Calculated properties

Compound & Symmetry & Method & Remark & Formation energy [eV per atom] \\
\hline
tetragonal BaMg$_{2}$PtSi & I4mm & r2SCAN & - & -0.62 \\
ScHf3Ta2 & P-62m & PBEsol & - & 0.15 \\
orthorhombic Sc$_{3}$ZrN$_{4}$ & Cmmm & MACE-MPA-0 (machine-learned potential) & - & -1.95 \\
hexagonal Ba$_{2}$Au$_{2}$SnAs & P$\bar{6}$m2 & rMS-RPBEl & doubtful: it includes the strain energy of another functional's geometry & -0.86 \\
trigonal MnTeF & P3m1 & LDA & not the ground state; doubtful: it includes the strain energy of another functional's geometry & -0.88 \\
rhombohedral CaYPS & R3m & HSE06 & doubtful: it includes the strain energy of another functional's geometry & -1.99 \\
monoclinic TiMoSi$_{2}$ & C2/m & PBEsol & - & -0.39 \\
monoclinic InGa$_{5}$Se$_{6}$ & Cm & rVV10 & - & -0.53 \\
monoclinic YScAlN$_{3}$ & C2/m & LDA & doubtful: it includes the strain energy of another functional's geometry & -2.07 \\
triclinic CsZnSbBr$_{5}$Cl & P1 & LDA & doubtful: it includes the strain energy of another functional's geometry & -1.23 \\
orthorhombic Ba$_{2}$Sr$_{2}$Li$_{3}$AgAs$_{4}$ & Imm2 & PET-MAD-S 1.6 (machine-learned potential) & - & -1.14 \\
orthorhombic TiPt$_{2}$ & Immm & r2SCAN+SOC & - & -0.92 \\